DFT results

- a-SiO2 slab with 4.1 surface OH per nm², (2,4-dimethylpentadienyl)(ethylcyclopentadienyl)ruthenium adsorbed on a full inhibitor layer of (dimethylamino)trimethylsilane (bound by SiMe3(NMe2) + H* → SiC3H9* + C2H7N; 2.8 per nm²), less one molecule per cell,, 1.45 nm² cell: transition-state theory on rev-vdW-DF2//r2SCAN+rVV10 (remark: not checked against measurements; one patch of a glass that a learned potential made; the slab has a lower form; with estimated vibrations) log10 of the first-order rate constant for molecular desorption in s⁻¹ at 150 °C 11.8
- AlN (wurtzite), Zn content 12.5% and Hf content 12.5% of cation sites, stress-free, one quasi-random Al36Zn6Hf6N48 cell, lowest unconstrained path found for polarization reversal in 48 formula units: r2SCAN+rVV10 volume per cation at the transition state 22.33 Å³, axial ratio c/a at the transition state 1.555, calculated Eg (at the transition state) 2.08 eV
- amorphous InGaZnO4 of low density (5.53 g/cm³), In atom (bonded to 6 O; 3.94 Å from the defect) at an O vacancy (charge 0; the missing O was bonded to 4 In; nearest metals In at 2.0 Å, In at 2.1 Å, In at 2.5 Å, In at 2.5 Å and Ga at 3.5 Å): HSE06 on r2SCAN geometries (remark: such values missed their lab check, which had only other elements; a learned potential made the glass) C_Q(¹¹⁵In) 158 MHz
- gaseous isopropoxodimethylaluminium (AlMe2(OiPr)), C atom (bonded to 3 H and C; one of 2 alike), isolated molecule: RPBE ΔSCF on r2SCAN+rVV10 geometries (remark: its lab check passed, but lacked some of these elements) C 1s photoelectron peak position on a vacuum-referenced binding-energy scale calibrated with one experimental line 290.25 eV, ΔEB(C 1s) relative to C bound to 4 H in CH4(g) -0.59 eV
- isolated slab with 2 metal-atom layers built from bulk ferroelectric Pca21 ZrO2 in the (111) orientation, polar axis c, with 4 H2O taken up on each face per 46 Å² cell: one-shot HSE06 on r2SCAN+rVV10 orbitals and geometries (remark: not checked against measurements; some molecules are loosely bound and turn easily; sensitive to the arrangement of H) IP − IP_bare (each from the bulk valence band edge and averaged over both faces) -1.32 eV
- gas-phase dissociation ZrCl4(C2H4)⁺ (in loosely held pieces) → ZrCl4 + C2H4⁺: ωB97M-V//ωB97X-D3(BJ) (remark: not checked against measurements; DFT may falsely share the charge between the ion's pieces) dissociation energy D_0 0.70 eV
- amorphous ZrO2 on amorphous Al2O3, O atom (bonded to 2 Al at 1.77 to 1.83 Å and 1 Zr at 2.15 Å; 0.1 Å into the amorphous Al2O3 from the interface) in a stack: r2SCAN ΔSCF on HSE06 geometries (remark: atoms' shifts narrowly missed their lab check; one small model of the interface; includes this model's interface dipole) ΔEB(O 1s) referenced to the average line position inside the a-ZrO2 layer 0.85 eV
- conversion of adsorbed Ir(acac)3 and adsorbed atomic oxygen into adsorbed Ir(CH3C(O)CC(CH3)O)(acac)2 and adsorbed OH on Ir(111), acac: acetylacetonate: r2SCAN+rVV10//rev-vdW-DF2 (remark: the same calculation in rev-vdW-DF2 missed its lab check; the barrier may be far too high, as the path may not begin at the reactant's lowest pose) barrier height from the separately adsorbed reactants 1.59 eV